compound; space group; system; method; result
Heusler Ni2ScSn; #225; neutral missing Ni atom, at the Ni-rich extreme; r²SCAN; defect formation energy 0.10 eV
ReMn5Os4; Cmmm; -; r²SCAN; net magnetization 1.42 μB per atom
Rh-covered Ir(111) strained by +2% at a temperature of 100 °C and a pressure of 100 Pa; -; -; PBE; "minimum energy change for swapping with a second-layer atom 0.02 eV; O + H activation energy Ea 1.08 eV; activation barrier for OH + H 0.85 eV; log₁₀(t_clean/s) 0.72"
Na3Si5B3O16; P63; element: Na; r²SCAN; "Eb of the most loosely bound Na atom 5.38 eV; deintercalation potential of the least strongly bound Na atom 5.38 V; effective volume of the most weakly bound Na atom -2.4 Å^3; change in net cell magnetisation due to a single neutral Na vacancy 1 Bohr magnetons; initial Na extraction voltage 5.38 V"